formula; symmetry; system; functional; remark; isotropic part of the ⁸⁹Y hyperfine tensor [MHz]; ⁸⁹Y uniaxial hyperfine constant (A∥ − a_iso)/2 [MHz]
cubic yttria; Ia-3; aluminum replacing yttrium (AlY), charge -1, spin 1/2, on the Y site with 6 O at a mean 2.28 Å, about C1 symmetry, nucleus: Y with 6 O at 2.22 to 2.47 Å, 3.77 Å from the atom with the most spin; DD-PBE0 on HSE06 geometries; "hardly checked against measurements for such a metal; the orbital term is left out, and may be large; the isotropic part lacks core polarization"; -49.5; -4.37